compound, symmetry, system, theory, κ_L along c at 300 K (r2SCAN-BTE) [W/(m·K)], observed
zinc-blende aluminum nitride, -, "temperature: 300, grain: 20", r2SCAN+rVV10, 321.45, "AlN (phase not stated): thermal conductivity = 180 W/(m K) (ceramic, sintered with 8% Y2O3, yttrium aluminate second phase)"
rock-salt calcium selenide, Fm3̄m, temperature: 300, DFT-r2SCAN, 16.30, -
Re2IrGaGe4, P-4n2, temperature: 300, DFT-r2SCAN, 1.64, -
ZrSnO₄, Cmmm, temperature: 300, DFT-r2SCAN, 39.28, -